{"formula": "BaLaBi", "sg": "I4/mmm", "xc": "vdW-DF", "density of states within about 0.4 eV of the Fermi level [states/eV per atom]": 1.074}
{"formula": "Mg5In6Ga", "sg": "No. 71", "xc": "vdW-DF-cx", "density of states within about 0.4 eV of the Fermi level [states/eV per atom]": 0.389}
{"formula": "Mg2Fe3P", "sg": "No. 166", "case": "point defect V_P^0, 24-atom supercell", "xc": "DFT-r2SCAN", "remark": "not the ground state", "density of states within about 0.4 eV of the Fermi level [states/eV per atom]": 0.656, "spin polarisation near the Fermi level [%]": -46.04, "net spin moment of the cell [μB]": 27.4, "largest spin moment on one atom [μB]": 2.742}
{"formula": "Pd2Au3Cu", "sg": "No. 12", "xc": "DFT-HSE06", "density of states within about 0.4 eV of the Fermi level [states/eV per atom]": 0.271}
{"formula": "TiNbAl2", "sg": "No. 119", "case": "point defect Si_Al (site 1 of 2), site fraction 1/18", "xc": "DFT-PBEsol", "density of states within about 0.4 eV of the Fermi level [states/eV per atom]": 0.660}
{"formula": "Sc7BCl12", "sg": "No. 148", "case": "point defect Hf_Sc (next to 6 Cl), site fraction 1/14", "xc": "DFT-PBEsol", "density of states within about 0.4 eV of the Fermi level [states/eV per atom]": 0.377}
{"formula": "Zr2TaRh", "sg": "No. 123", "case": "point defect Sn_Ta, site fraction 1/8", "xc": "DFT-r2SCAN", "density of states within about 0.4 eV of the Fermi level [states/eV per atom]": 0.857}
{"formula": "K3ZrTa2O9", "sg": "No. 164", "case": "point defect V_K^0 (site 2 of 2), 45-atom supercell", "xc": "DFT-PBEsol", "density of states within about 0.4 eV of the Fermi level [states/eV per atom]": 0.447}
{"formula": "MgIn2P2", "sg": "P63/mmc", "case": "As substituting for P, 1 in 16", "xc": "DFT-r2SCAN", "density of states within about 0.4 eV of the Fermi level [states/eV per atom]": 0.046}
{"formula": "La2AuAl7", "sg": "No. 21", "case": "point defect Sn_Al (site 5 of 5), site fraction 1/21", "xc": "DFT-HSE06", "density of states within about 0.4 eV of the Fermi level [states/eV per atom]": 0.324}
{"formula": "W4Ni3", "sg": "No. 1", "case": "point defect Mo_W (site 2 of 4), site fraction 1/16", "xc": "DFT-HSE06", "density of states within about 0.4 eV of the Fermi level [states/eV per atom]": 0.618}
{"formula": "Zr6RuTe2", "sg": "No. 157", "xc": "DFT-PBEsol", "density of states within about 0.4 eV of the Fermi level [states/eV per atom]": 0.806}